First-principles data

Task: estimate the HSE result for PtAl4Ga in P4/mmm.
Answer: lowest optical phonon at the zone centre (negative if imaginary) 114.7 cm⁻¹

Q: What does MACE-MPA-0 (machine-learned potential) give for Mn4Rh4CuIr3Si4 in P-43m?
A: The lowest optical phonon at the zone centre (negative if imaginary) is 56.51 cm⁻¹.

Q: What does CHGNet 0.3.0 (machine-learned potential) give for Pb3MnBi2O9 in P-3m1?
A: The lowest optical phonon at the zone centre (negative if imaginary) is -228.2 cm⁻¹.

Q: What does GGA-PBEsol give for Ta5V3N8 in Amm2?
A: The lowest optical phonon at the zone centre (negative if imaginary) is 142.6 cm⁻¹.